Computed values

Formula & Space group & System & Method & Remark & Result \\
\hline
initially bare Si0.5Ge0.5(100), with buckled dimers (p(2×2)), after adsorbing 9.8 F per nm² & - & 1.23 nm² cell & r²SCAN+rVV10 & a rebuilt layer, which a real surface needn't reach; from a provisional projection; one random arrangement of the alloy & pre-modification mean ICOHP of intact back-bonds to Ge and Si at surface Si sites that receive 1 added F -5.51 eV; post-modification mean ICOHP of intact back-bonds to Ge and Si at surface Si sites with 1 added F -5.44 eV \\
low-density a-InGaZnO$_{4}$ (ρ = 5.24 g/cm³) & - & In atom (bonded to 5 O; 3.34 Å from the defect) at interstitial H (charge -1; as H on metal; nearest metals Ga at 1.6 Å, Zn at 1.7 Å, In at 3.3 Å, Ga at 3.4 Å and In at 3.4 Å) & HSE06 on r²SCAN geometries & such values missed their lab check, which had only other elements; a learned potential made the glass; usually not the lowest form at this charge & ¹¹⁵In nuclear quadrupole coupling constant (C_Q) -54 MHz \\
reaction MoH2Cp2* → MoHCp2* + H* on Mo(110) precovered with 11.4 H per nm² & - & surface cell area 1.75 nm² & harmonic transition-state theory on r²SCAN+rVV10//rev-vdW-DF2 & the same calculation in rev-vdW-DF2 missed its lab check on clean surfaces' barriers; an adsorbed state may be short-lived; may be too fast, as any rise to the separated fragments isn't counted & decadic logarithm of the forward rate coefficient in s⁻¹ at 200 °C 9.2; decadic logarithm of the forward rate coefficient in s⁻¹ at 300 °C 9.9; decadic logarithm of the forward rate coefficient in s⁻¹ at 400 °C 10.5 \\
the gas-phase ion-pair formation e⁻ + RuH2(PF3)4 → RuH(PF3)4⁺ + H⁻ + e⁻ & - & - & PBE0-D3(BJ)//ωB97X-D3(BJ) & not checked against measurements & reaction threshold energy from thermochemistry at 0 K 9.78 eV \\
Cu(acac)2 adsorbed on Al-terminated θ-CuAl2(001) precovered with 5.5 C2H5 per nm² & - & 1.83 nm² cell, acac: acetylacetonate & RPBE//rev-vdW-DF2 & a rough estimate, and no saddle & E$_{barrier}$ for adlayer penetration, from the gas phase 0.71 eV \\
HfZrO4 & Pc & Fe on Hf's site, polar orthorhombic phase, Hf and Zr in alternate (001) planes, charge 0, spin 3, about C1 symmetry, nucleus: Hf with 7 O at 2.02 to 2.31 Å, 4.0 Å from the atom with the most spin & r²SCAN on HSE06 geometries & a lower, rearranged state exists & Voronoi spin population of the atom -0.009 electrons \\
CH$_{3}$C(CH$_{3}$)C(CH$_{3}$)CH$_{3}$ adsorbed on CsCl-type RuSi(110) with Ru/Si termination & - & - & detailed balance with unit sticking on r²SCAN+rVV10//rev-vdW-DF2 & the same calculation in rev-vdW-DF2 missed its lab check on binding energies & log10 k$_{des}$(200 °C) in s⁻¹ 10.0; log10 k$_{des}$(300 °C) in s⁻¹ 11.6; log10 k$_{des}$(400 °C) in s⁻¹ 12.6 \\
amorphous Ga$_{2}$O$_{3}$ (a-Ga$_{2}$O$_{3}$) & - & Ga atom (bonded to 4 O; 3.27 Å from the defect) at interstitial H (charge -1; as a hydroxyl; nearest metals Ga at 2.2 Å, Ga at 2.7 Å, Ga at 3.0 Å, Ga at 3.2 Å and Ga at 3.3 Å) & r2SCAN meta-GGA & not checked against measurements; a learned potential made the glass; metals trap two of the electrons, and in HSE06 such forms are almost never as stable as charge +1; includes a lasting rearrangement of the glass; without the cell's charged background, about 0.2 eV higher per unit of positive charge; with the core hole its sign may differ & initial-state chemical shift of the Ga 1s binding energy from its mean in the defect-free film -0.18 eV; initial-state Ga 1s core-level binding energy shift relative to the same atom in the defect-free structure -0.19 eV \\
AlCl3I* → AlCl3* + I* step on the Al-terminated γ-TiAl(110) slab & - & - & rev-vdW-DF2 & this method missed its lab check & activation energy (E$_{a}$) relative to the adsorbed reactant state 0.71 eV \\
Si-terminated CoSi$_{2}$(111) with an adlayer of F atoms & - & surface cell area 1.12 nm² & RPBE//rev-vdW-DF2 & not checked against measurements; the surface itself rearranges & mean formation energy per adsorbate at 13.5 per nm², against F$_{2}$(g) -3.48 eV \\
initially bare InP(110), after adsorbing 8.2 HBr per nm² & - & 1.47 nm² cell & r²SCAN+rVV10 & a rebuilt layer, which a real surface needn't reach; this method missed its lab check on level shifts & HOMO level of the slab's upper half relative to vacuum -6.05 eV; CBM of the slab's upper half vs. vacuum -4.18 eV \\
Si$_{3}$N$_{4}$ & - & primary knock-on nitrogen atom, prototype: β-Si$_{3}$N$_{4}$, PKA site: on 3-fold axis, CN = 3 (Si), cell: 182 atoms, T = 0 K, PKA direction: [0.03 -0.27 0.24 1], angle to PKA→bonded neighbor vector: 41°, impact parameter b = 0.9 Å for N 2.7 Å ahead, E$_{PKA}$ = 17.2 eV, one trajectory & RPBE on r²SCAN geometries & not checked against measurements & trajectory's peak potential energy above that of the defect-free crystal 13.33 eV \\
CH$_{3}$NH* → CH$_{3}$N* + H* on the N-terminated ε-TaN(10$\bar{1}$1) surface & - & - & harmonic transition-state theory on optB88-vdW//rev-vdW-DF2 & the same calculation in rev-vdW-DF2 missed its lab check on barriers & decadic logarithm of the forward rate coefficient in s⁻¹ at 200 °C 5.8; decadic logarithm of the forward rate coefficient in s⁻¹ at 300 °C 7.1; decadic logarithm of the forward rate coefficient in s⁻¹ at 400 °C 8.0; log10 of the reverse rate constant in s⁻¹ at 300 °C, per site at unit coverages -0.6 \\
amorphous InGaZnO_x (In/Ga/Zn molar ratio 10/1/1) & - & O atom (bonded to 3 In and 1 Zn at 1.99 to 2.63 Å), pristine, quenched model 4 & r2SCAN meta-GGA & such values missed their lab check; a learned potential made the glass & ¹⁷O quadrupole coupling constant (C_Q) 3.50 MHz; asymmetry parameter of the nuclear quadrupole interaction 0.66 \\
BaAu2Sn2 & P4/nmm & r2SCAN structure & LAK + Boltzmann transport with a constant mean free path & not checked against measurements & Δρ$_{⊥}$/ρ$_{0}$ (orbital, averaged over three axes, Bλ = 100 T·nm) 3.2 %; Δρ$_{⊥}$/ρ$_{0}$ (orbital, averaged over three axes, Bλ = 1000 T·nm) 65 %; three-axis-averaged longitudinal orbital magnetoresistance at Bλ = 100 T·nm 1.5 %; three-axis-averaged longitudinal orbital magnetoresistance at Bλ = 1000 T·nm 19 % \\
CH2 adsorbed on Si(100)-(2×1), with one H on each dimer atom & - & coverage 0.85 per nm², intact & rev-vdW-DF2//r²SCAN+rVV10 & not checked against measurements; at best metastable, as a reacted form is lower in r2SCAN+rVV10; a bond of the surface opens & adsorbate binding energy E$_{b}$ (more negative = stronger binding) -1.87 eV \\
isolated Si⁰–W⁰ atom pair & - & lowest state found, E(AB) − E(A) − E(B) & scalar-relativistic ωB97M-V & not checked against measurements; lacks spin-orbit coupling, which matters here & E$_{int}$ at R = 0.9 Å 185.4 eV; E$_{int}$ at R = 1 Å 117.5 eV; E$_{int}$ at R = 1.1 Å 74.48 eV; E$_{int}$ at R = 1.2 Å 47.53 eV; E$_{int}$ at R = 1.3 Å 29.90 eV; E$_{int}$ at R = 1.4 Å 18.45 eV \\
amorphous InGaZnO_x (In/Ga/Zn molar ratio 2/1/1) & - & 18 Zn atoms, pristine, quenched model 7 & r²SCAN with semicore states & such values missed their lab check; a learned potential made the glass & site-averaged absolute value of C_Q for ⁶⁷Zn (all Zn sites) 26.7 MHz; average magnitude of C_Q(⁶⁷Zn) for the 14 Zn atoms bonded to 4 O 24.7 MHz; average magnitude of C_Q(⁶⁷Zn) for the 3 Zn atoms bonded to 5 O 27.1 MHz \\
R3m InGaZnO$_{4}$ with 25% of the In atoms replaced by Hf (3.1×10²¹ cm⁻³) & - & periodically doped crystal, Ga and Zn segregated by layer, neutral dopants, cell held at the pristine r2SCAN size and shape, no spin-orbit interaction & LAK on r²SCAN geometries & the same calculation in HSE06 missed its lab check & theoretical band gap change of the undoped host at the same electron concentration in a jellium background 0.034 eV; increase in the absorption threshold energy on adding the same number of electrons to the undoped host in jellium 2.003 eV; optical effective mass m*$_{opt}$ of the dopant-free host with as many extra electrons and a uniform neutralizing background 0.644 m₀; unscreened free-carrier plasma energy of the undoped crystal with as many electrons and a uniform neutralising background 2.56 eV \\
gas-phase reaction Hf(CH3O)(MeCp)2(CH3) + C6H5OH → Hf(OC6H5)(CH3O)(MeCp)2 + CH4 & - & second reactant: a molecular model of a phenolic hydroxyl; surface modeled: an oxidised carbon mask, or a resist & PW6B95-D3(BJ)//ωB97X-D3(BJ) & not checked against measurements & 298 K reaction enthalpy -178.9 kJ/mol \\
adsorption of MoO$_{2}$Cl$_{2}$ on fluorinated anatase TiO$_{2}$(101) bearing 5.2 terminal and 5.2 bridging F per nm² & - & intact molecule, surface coverage 0.86 nm^-2 & RPBE-D3//r²SCAN+rVV10 & not checked against measurements; at best metastable, as a reacted form is lower in r2SCAN+rVV10 & adsorbate binding energy E$_{b}$ (more negative = stronger binding) -0.43 eV \\
low quartz (SiO$_{2}$) & - & interstitial carbon atom (C$_{i}$), lowest-energy configuration for each charge state & HSE06 hybrid DFT & not checked against measurements & E(0/−1) - E$_{VBM}$ 5.75 eV; d(E$_{T}$ − E$_{V}$)/dp, 0/-1 level -93 meV/GPa; pressure coefficient of E$_{C}$ − ε(0/-1) 198 meV/GPa \\
the (11-23) twin boundary in WC-type WC & - & - & RPBE & not checked against measurements & work of separation of the interface 4.23 J m⁻² \\
amorphous Al$_{2}$O$_{3}$ film surface with an areal OH density of 7.2/nm² & - & reaction [C6H5O]* + MoO2Cl2 → Cl* + [C6H5O]MoO2Cl at a full inhibitor layer of phenol (bound by phenol + OH* → C6H5O* + H2O; 3.6 per nm²), less one molecule per cell,, 1.11 nm² supercell & rev-vdW-DF2//r²SCAN+rVV10 & not checked against measurements; one patch of a glass that a learned potential made; the slab has a lower form & reaction energy to the adsorbed products, relative to the separated reactants -0.56 eV; reaction energy to the fully separated products, referenced to the separated reactants 0.45 eV \\